First-principles data

| Compound | Space group | System | Method | Remark | Result | lab value |
|---|---|---|---|---|---|---|
| Ti2CN | #123 | (1 1 0) face, 4.2 Å thick | PBE | doubtful: it includes the strain energy of another functional's geometry | surface energy per unit area 1.50 J/m² | - |
| hexagonal GaTe | #194 | substitutional zinc impurity at the gallium site (Zn(Ga)), 1 in every 16 substituted | LDA | doubtful | energy of substitution 0.39 eV | - |
| ordered SnPtS3.5Se0.5 | #8 | atomically thin sheet, thickness 1 layer | PET-OMat-S+D3(BJ) (machine-learned potential) | - | ΔHf -0.41 eV/atom | - |
| PtCu5 | C2/m | (100) surface, 10.5 Å film | AM05 | doubtful: it includes the strain energy of another functional's geometry | surface energy per unit area 2.05 J/m² | - |
| TiNbN2 | I41/amd | - | PBEsol | - | mean atomic volume 9.9 A^3/atom | - |
| BeSiCTe | #160 | - | PBE+D3(BJ) | - | mean atomic volume 16.0 A^3/atom | - |
| Ba3Mn2O8 | R-3m | neutral Ba vacancy (6-fold site), 26-atom cell, from the pure elements | r²SCAN | doubtful: two programs disagree under PBEsol | formation energy E_f 8.42 eV | - |
| FeB | - | (001) film, about 7 Å thick | PBE | - | cell parameter a 2.892 Å; length of lattice vector b 7.526 Å; ⟨dNN⟩ 1.940 Å; out-of-plane distance between the outermost atoms 5.808 Å | - |
| hexagonal ZnSe | - | (10-10) face, 13.8 Å thick | LDA | - | ionization potential (IP) 5.64 eV | ZnSe (F-43m): ionisation energy = 6.7 eV (sum of band gap and electron affinity) |
| ordered Au2PbAsP0.5Sb0.5 | #8 | - | PBEsol | - | mean atomic volume 24.6 A^3/atom | - |
| ScGaIn2O6 | #146 | - | WC | doubtful: it includes the strain energy of another functional's geometry | ΔHf -2.17 eV/atom | - |
| ordered AsSbSe1.5Te1.5 | #8 | neutral arsenic-on-antimony antisite defect (As(Sb)) (site 1 of 2), 30-atom supercell, referenced to the pure elements | SevenNet-l3i5 (machine-learned potential) | doubtful: it includes the strain energy of another functional's geometry | formation energy E_f 0.12 eV | - |
| Hg2Zn3S4Se | R3m | - | PBEsol | - | bulk modulus B0 66 GPa | - |
| B1 LiCl | - | (1 1 0) face, 7.2 Å thick | HSE06 | - | ionization potential (IP) 7.69 eV | - |
| α-cristobalite SiO2 | - | (0 0 1) face, 7.1 Å thick | PET-OMat-S (machine-learned potential) | - | surface energy per unit area 1.90 J/m² | SiO2 (amorphous): mean surface energy = 0.26 J/m² (296 K, total surface energy, anhydrous, heat of solution) |
| MgZnSiO4 | #74 | - | PBE+D3(BJ) | - | computed max. energy gap near EF 3.159 eV; computed E_gap (HOMO-LUMO) 3.159 eV | - |